Computed values

Mn₂Fe₂Co₃(001) surface (I4/mmm), 9.9 Å thin film | DFT (PBEsol) | computed E_gap: 0.00 eV
Hf₃Ti₂S₂Se₈ (C2/m), two-dimensional structure, 2-layer slab | mBEEF | E_vac − E_CBM: 5.60 eV
Pt5Sn (C2/m), (100) surface, 8.3 Å film | DFT (r2SCAN) | average nearest-neighbor distance: 2.667 angstrom | geometric slab thickness excluding atomic radii: 6.816 angstrom | separation of the closest pair of atoms: 2.648 angstrom
Mg₈Au₃Bi₂(010) surface (Cmmm), 14.6 Å thin film | DFT (r2SCAN) | mean density of states in a window of roughly ±0.2 eV centred on EF: 0.339 states/eV per atom
RbBrCl₂ (P6₃/mmc), neutral missing Rb atom (V_Rb), 32 atoms per supercell | DFT (LDA) | net spin magnetization integrated over the cell: 0.961 μB | largest local magnetic moment (spin contribution): 0.047 μB
Ag₅F₃Br₂(100) surface (C2/m), 20.6 Å thin film | DFT (PBEsol) | average nearest-neighbor distance: 2.441 angstrom | geometric slab thickness excluding atomic radii: 19.00 angstrom | separation of the closest pair of atoms: 2.259 angstrom
NiAs-type aluminium phosphide (P6₃/mmc), Co substituting for Al (Co_Al), 1 in every 18 substituted | mBEEF (remark: doubtful: it includes the strain energy of another functional's geometry) | ΔE_sub: 0.72 eV
CoPt, (001) thin film, thickness ≈ 7 Å, Rh substituted for the outermost Pt | DFT (PBEsol) | spin polarization near the Fermi level: -31.38 % | largest local magnetic moment (spin contribution): 1.884 μB
Ag2Cu2In (R-3m), (10-11) surface, 7.5 Å film | DFT (r2SCAN) | electron work function: 4.07 eV
Fe (R-3m), (0001) surface, 19.3 Å film | DFT (r2SCAN) | mean density of states in a window of roughly ±0.2 eV centred on EF: 1.308 states/eV per atom
orpiment (As2S3) (P21/c), Sb substituting for S (site 1 of 3), 1 in 24 | rSCAN | net spin magnetization integrated over the cell: 1 μB | largest local magnetic moment (spin contribution): 0.303 μB
Mn₂Fe₂Ni₃ (I4mm) | DFT (r2SCAN) (remark: doubtful: it includes the strain energy of another functional's geometry) | E_form: 0.17 eV/atom
Y₅Sn₃ (P6₃/mcm), Sb substituting for Sn (Sb_Sn), 1 in every 12 substituted | DFT (r2SCAN) | ΔE_sub: -0.66 eV
α-gallia, Br substituting for O (Br_O), 1 in every 24 substituted | DFT (LDA) (remark: doubtful: it includes the strain energy of another functional's geometry) | ΔE_sub: 7.20 eV
Fe₃Al₂B₂ (Cmmm) | HISS | magnetization M: 0.62 Bohr magnetons per atom
Zr5Ag (P4/mmm) | MEAM (force field) | elastic stiffness coefficient c44: 57.57 GPa | Poisson's ratio (Voigt–Reuss–Hill average): 0.327 | polycrystalline P-wave velocity: 4.617 km/s | polycrystalline transverse sound velocity: 2.343 km/s | θD from elastic constants: 277.9 K